First-principles data

r2SCAN+rVV10 gives amorphous As38Se62 (remark: a learned potential made the glass) a harmonic vibrational heat capacity per unit mass at 500 K of 0.316 J/g·K and a harmonic vibrational heat capacity per unit mass at 600 K of 0.318 J/g·K.
r2SCAN+rVV10 predicts that non-crystalline Nb$_{0.57}$Ti$_{0.43}$O$_{2.285}$ (remark: a learned potential made the glass) has a harmonic vibrational heat capacity per unit mass at 500 K of 0.653 J/g·K and a harmonic vibrational heat capacity per unit mass at 600 K of 0.677 J/g·K.
r2SCAN+rVV10 predicts that non-crystalline As$_{0.05}$P$_{0.1}$Te$_{0.5}$S$_{0.35}$ (remark: a learned potential made the glass) has a harmonic vibrational heat capacity per unit mass at 100 K of 0.205 J/g·K, a harmonic vibrational heat capacity per unit mass at 150 K of 0.240 J/g·K, a harmonic vibrational heat capacity per unit mass at 200 K of 0.260 J/g·K, a harmonic vibrational heat capacity per unit mass at 250 K of 0.273 J/g·K, a harmonic vibrational heat capacity per unit mass at 300 K of 0.281 J/g·K and a harmonic vibrational heat capacity per unit mass at 400 K of 0.290 J/g·K.
r2SCAN+rVV10 predicts that non-crystalline Al$_{0.6}$Mg$_{0.34}$Zr$_{0.06}$O$_{1.36}$ (remark: a learned potential made the glass) has a harmonic vibrational heat capacity per unit mass at 100 K of 0.235 J/g·K, a harmonic vibrational heat capacity per unit mass at 150 K of 0.409 J/g·K, a harmonic vibrational heat capacity per unit mass at 200 K of 0.559 J/g·K, a harmonic vibrational heat capacity per unit mass at 250 K of 0.679 J/g·K, a harmonic vibrational heat capacity per unit mass at 300 K of 0.772 J/g·K and a harmonic vibrational heat capacity per unit mass at 400 K of 0.897 J/g·K.